At the DFT (PBEsol) level, a neutral Ga-on-Si antisite (GaSi) in Ga3NiSc3Si2 [P31m] (27-atom supercell) shows a density of states within about 0.4 eV of the Fermi level of 0.425 states/eV per atom.

At the r2SCAN+rVV10 level, a neutral missing Ti atom (VTi) in Ti2ZrN [Cmmm] (36-atom supercell) shows a density of states within about 0.4 eV of the Fermi level of 0.672 states/eV per atom.

According to DFT (PBEsol), a neutral Pd interstitial (Pd_{i}) in PdSbF6 [Fm-3m] (32-atom supercell) has a density of states within about 0.4 eV of the Fermi level of 0.749 states/eV per atom.

At the HISS level, PdPt6Ru [P4/mmm] shows a density of states within about 0.4 eV of the Fermi level of 0.832 states/eV per atom.